Simulation summary

Crystal  Space group  Case  Method  Remark  Result
orthorhombic Ga2AlAs3  Imm2, #44  (010) surface plane, film 6.1 angstroms in thickness  BLYP+D3(BJ)  -  calculated band gap 0.52 eV
1T-TiSe2  -  tin replacing titanium, on 1 of 9 sublattice sites  SevenNet-l3i5 (machine-learned potential)  doubtful: it includes the strain energy of another functional's geometry  substitution energy 2.55 eV
orthorhombic ScZrGa2Ge2  Amm2, #38  -  GGA-PBEsol  -  volume 17.4 Å³/atom
orthorhombic ordered Hg0.8Zn0.2Te  Imm2, #44  (100) surface plane, film 6.7 angstroms in thickness  LDA  -  ionization potential 5.09 eV
Fe3Co2Ni  Cmmm  (010) surface, 5.8 Å film  GGA-PBE  -  density of states within about 0.2 eV of the Fermi level 1.055 states/eV per atom; spin polarisation near the Fermi level -74.26 %; largest spin moment on one atom 2.932 μB
Sn3SSe2  P-3m1  (10-10) surface, 10.8 Å film  LDA  -  calculated band gap 0.23 eV
Fe2PtNi  Pmmm  -  WC  -  magnetic moment 1.67 μB/atom
tetragonal ReNCl4  I4, #79  oxygen replacing nitrogen, on 1 of 4 sublattice sites  HSE  -  calculated gap between filled and empty levels 1.036 eV; net spin moment of the cell 0.998 μB; largest spin moment on one atom 0.797 μB